Calculated properties

DFT (PBEsol) run on ReFeCo (space group P3m1) finished: density of states within about 0.2 eV of the Fermi level = 1.195 states/eV per atom, mean Fermi velocity = 3.224 10⁵ m/s, spin polarisation near the Fermi level = -10.76 %, shear modulus (Hill average) = 113.9 GPa, Young's modulus (Hill average) = 297.3 GPa, elastic constant C11 = 459.5 GPa
r2SCAN+rVV10 run on Zr-Zn-Cu compound ZrZnCu (space group P6̄m2), at the lattice parameters of ZrAuCu finished: density of states within about 0.2 eV of the Fermi level = 0.631 states/eV per atom, mean Fermi velocity = 4.376 10⁵ m/s, Drude plasma energy (mean over directions) = 4.718 eV, Drude plasma energy (in the basal plane) = 3.251 eV, Drude plasma energy (along c) = 6.756 eV, resistivity times mean free path, ρλ (mean over directions) = 10.97 10⁻¹⁶ Ω m²
DFT (PBEsol) run on zirconium gold antimonide ZrAu₅Sb (space group P4/mmm), at the lattice parameters of ZrPt₅Sb finished: density of states within about 0.2 eV of the Fermi level = 0.461 states/eV per atom
hybrid DFT (HSE06) run on Hf-Pt-Pd compound Hf₄PtPd (space group P4/mmm) finished: density of states within about 0.2 eV of the Fermi level = 0.448 states/eV per atom